First-principles data

We ran RPBE at r2SCAN's lattice on interstitial C next to interstitial O in diamond cubic Si (Fd-3m) (charge 0, Cs symmetry) and found that its mean distance from C to 3 Si neighbours (for the defect's C, 64-site cell, one k-point) is 1.783 Å and its mean distance from O to 2 Si neighbours (for the defect's O, 64-site cell, one k-point) is 1.776 Å.